Computed values

Crystal	Symmetry	System	Functional	Remark	Result
Ti3MoRu2	P4/mmm	on the lattice of Zr3MoRu2	HSE06	-	density of states within about 0.2 eV of the Fermi energy 0.647 states/eV per atom
Ti5In3	Cmmm, no. 65	-	AM05	-	density of states within about 0.2 eV of the Fermi energy 1.260 states/eV per atom
V2MoTe6	C2/m, no. 12	under uniaxial strain of -0.75% in the [010] direction	LDA	doubtful	density of states within about 0.2 eV of the Fermi energy 0.452 states/eV per atom
CoCuAl4	R-3m, no. 166	with the lattice vectors of PtCuAl4	PBEsol	-	density of states within about 0.2 eV of the Fermi energy 0.506 states/eV per atom; direction-averaged Drude plasma frequency 6.038 eV; ω_p (basal plane) 6.374 eV; c-axis Drude plasma frequency 5.302 eV; orientation-averaged ρλ product 9.774 10⁻¹⁶ Ω m²; ρλ perpendicular to the c-axis 8.997 10⁻¹⁶ Ω m²
Y2AuAg	Fm-3m	-	WC	-	density of states within about 0.2 eV of the Fermi energy 0.609 states/eV per atom; mean Fermi speed 4.370 10⁵ m/s
MAX-phase Ta2GaC	-	(0001) biaxial strain, ε_∥ = +2.4%, ε_⊥ = 0	HISS+SOC	-	density of states within about 0.2 eV of the Fermi energy 0.348 states/eV per atom; E_strained − E_unstrained 23.59 meV/atom; direction-averaged in-plane stress σ_ip (positive for tension) 10.41 GPa
TiV2Ru	Immm	-	r²SCAN+rVV10	-	density of states within about 0.2 eV of the Fermi energy 0.582 states/eV per atom; mean Fermi speed 4.730 10⁵ m/s
HfPtCu2	P4/mmm, no. 123	-	OFR2	-	density of states within about 0.2 eV of the Fermi energy 0.908 states/eV per atom